DFT results

Compound & Symmetry & System & Functional & Result \\
\hline
Sr2MnBiO6 & C2/m & - & TASK & density of states within about 0.4 eV of the Fermi energy 0.117 states/eV per atom; spin polarization P close to the Fermi level -13.62 %; largest local spin magnetic moment μ_spin 3.369 Bohr magnetons \\
InMn7N2 & P4/mmm & - & HSE06 & density of states within about 0.4 eV of the Fermi energy 0.428 states/eV per atom; spin polarization P close to the Fermi level -54.01 %; largest local spin magnetic moment μ_spin 3.992 Bohr magnetons \\
Fe2P-type Pd2Ge & - & Bi_{Ge} defect (site 1 of 2), 16.7% Bi-doped & HSE06 & density of states within about 0.4 eV of the Fermi energy 0.155 states/eV per atom \\
PdCu6 & R-3m & - & HSE06 & density of states within about 0.4 eV of the Fermi energy 0.228 states/eV per atom \\